Simulation summary

PBEsol predicts that Al5Cu (space group P-3m1, #164) (under uniaxial strain of -3% in the [0001] direction) has an a of 2.848 Å, a lattice parameter c of 26.05 Å, a ρ of 3.602 g/cm³, an average nearest-neighbor distance of 2.680 Å, a shortest Al nearest-neighbour distance of 2.552 Å and a maximum first-shell bond length around aluminum of 2.848 Å. PBE predicts that Br3Cl3K2Ru (space group R3m, #160) ((0001) plane strained biaxially by +3%) has an a of 7.487 Å, a lattice parameter c of 17.28 Å, a ρ of 3.120 g/cm³, an average nearest-neighbor distance of 2.664 Å, a shortest K nearest-neighbour distance of 3.483 Å and a maximum first-shell bond length around potassium of 3.751 Å. PBEsol gives CMgSeSn (space group R3m, #160) (under uniaxial strain of -0.8% in the [11-20] direction) an a of 3.850 Å, a lattice parameter c of 20.25 Å, a ρ of 4.510 g/cm³, an average nearest-neighbor distance of 2.246 Å, a shortest Sn nearest-neighbour distance of 2.016 Å and a maximum first-shell bond length around tin of 2.016 Å. PBE+D3(BJ) gives SbTaF8 (space group P2/m) an a of 4.754 Å, a b lattice parameter of 6.648 Å, a lattice parameter c of 4.944 Å, a ρ of 4.862 g/cm³, an average nearest-neighbor distance of 1.956 Å and an interaxial angle β in the conventional cell of 96.33 °. PBE gives ZrVW (space group Imma) (+2.4% biaxial strain in the (010) plane) an a of 5.438 Å, a b lattice parameter of 5.170 Å, a lattice parameter c of 7.659 Å, a ρ of 10.06 g/cm³, an average nearest-neighbor distance of 2.779 Å and a shortest Zr nearest-neighbour distance of 3.072 Å. PBE predicts that Al3As2P (space group P3m1, #156) (under uniaxial strain of -2% in the [11-20] direction) has an a of 4.001 Å, a lattice parameter c of 19.67 Å, a ρ of 3.231 g/cm³, an average nearest-neighbor distance of 2.423 Å, a shortest Al nearest-neighbour distance of 2.388 Å and a maximum first-shell bond length around aluminum of 2.479 Å. PBE gives K5LiSe3 (space group P-62m, #189) (at p = 1 GPa) an a of 8.634 Å, a lattice parameter c of 4.686 Å, a ρ of 2.412 g/cm³, an average nearest-neighbor distance of 2.912 Å, a shortest Se nearest-neighbour distance of 2.481 Å and a maximum first-shell bond length around selenium of 2.481 Å. PBE predicts that Ge7Si3 (space group R3m) (+4.5% uniaxial strain along [0001]) has an a of 3.990 Å, a lattice parameter c of 51.30 Å, a ρ of 4.175 g/cm³, an average nearest-neighbor distance of 2.463 Å, a shortest Ge nearest-neighbour distance of 2.458 Å and a maximum first-shell bond length around germanium of 2.577 Å.